Within HSE06, a Sr dopant on a K site in KLa2TaO6 in No. 146 (1 in 4) (remark: doubtful: the cells may differ in a second way, such as a distortion that only some of them made, so their differences needn't come from the stated change) is found to have a substitutional energy of -1.03 eV.

A N dopant on a S site (site 4 of 4) in Ta2CuS4 in No. 156 (1 in 16) was studied in rev-vdW-DF2, where its substitutional energy equals 1.43 eV.